Compound & Case & Theory & Remark & Result \\
\hline
an isolated pair of neutral Sc and As atoms & lowest electronic state found, head-on collision, by centre-of-mass energy & scalar-relativistic MP2 & not checked against measurements & distance of closest approach at 3000 eV 0.3681 Å \\
Sc(CH₃NCH₂)(N(CH₃)₂) adsorbed at the Al/Sc-terminated (111) face of Al₃Sc & - & optB88-vdW//rev-vdW-DF2 & the same calculation in rev-vdW-DF2 missed its lab check & formation energy relative to Sc(s), CH₄(g), NH₃(g) and H₂(g) 1.30 eV \\